DFT results

formula	system	theory	remark	effective coordination number of Sr	maximum atomic displacement of Sr relative to its ideal position [Å]	⟨Ti–X⟩ bond length [Å]	minimum Ti bond distance d_min [Å]	effective coordination number of Ti	maximum atomic displacement of Ti relative to its ideal position [Å]
Ba-doped SrTiO3 perovskite (3 Ba replacing Sr per 4 f.u.)	lowest arrangement found, (001) film at 0% biaxial strain, space group Pm	r2SCAN+rVV10	not checked against measurements; for one orientation of the dopants	11.7	0.12	1.956	1.872	5.4	0.17